Computed values

Crystal; Case; Functional; Remark; log10 of the uptake selectivity for Cu(111) over SiO2 (ratio of rates) at 150 °C; log10 of the uptake selectivity for Cu(111) over SiO2 (ratio of rates) at 250 °C; log10 of the uptake selectivity for Cu(111) over SiO2 (ratio of rates) at 350 °C
bare Cu(111) as against amorphous SiO2 with 4.1 × 10¹⁴ OH/cm²; "initial uptake of bis(cyclopentadienyl)cobalt after the inhibitor bis(dimethylamino)dimethylsilane (100 Pa; a full layer wherever it stays), precursor at 10 Pa"; transition-state theory on optB88-vdW//r2SCAN+rVV10 (no better than guessing on published processes); "r2SCAN+rVV10 missed its lab check on sticking probabilities; first steps on ideal surfaces, not a film's selectivity; one patch of a glass that a learned potential made; the slab has a lower form; this approach missed its lab check on selectivity; uptake on Cu(111) may be too high; uptake on SiO2 may be too high"; 19.3; 15.6; 13.0